DFT results

With LDA, we obtain for SnGeSi2O8 (space group #1) (remark: doubtful) a hole conductivity effective mass (directional harmonic mean) of 3.539 m_0.